Ca2Pt (R-3m) (on the lattice of Ba2Pt) was studied in DFT-PBEsol, where its average DOS within approximately ±0.2 eV of the Fermi level equals 0.477 states/eV per atom and its ⟨v_F⟩ equals 4.071 10⁵ m/s.

Within DFT-HSE06, Ta (Im-3m) (+3.38% shear strain between [001] and [110]) is found to have an average DOS within approximately ±0.2 eV of the Fermi level of 1.090 states/eV per atom and a ⟨v_F⟩ of 6.955 10⁵ m/s.